DFT results

| compound | symmetry | method | Mn-projected spin moment magnitude from a calculation with spin-orbit coupling [Bohr magnetons] |
|---|---|---|---|
| Zn₂MnTaO₆ | P1 | r2SCAN+U | 3.33 |